DFT results

| crystal | symmetry | case | method | nearest S–Ti separation [Å] | nearest S–C separation [Å] | distance from S to the nearest ideal C lattice site (vacant) [Å] | d(S–nearest vacant Ti site) [Å] |
|---|---|---|---|---|---|---|---|
| TiC | Fm$\bar{3}$m | S at a vacancy trap on the Ti sublattice, 5 Ti and 6 C around the S atom, C of the host moved out of lattice position | r2SCAN | 2.29 | 2.59 | 0.00 | 2.2 |